H adatom on Ru(10-15) precovered with 2.4 ethylbenzene molecules per nm², 1.69 nm² cell, PhEt: ethylbenzene / rev-vdW-DF2 / shortest bond from adsorbate H to surface Ru: 1.78 Å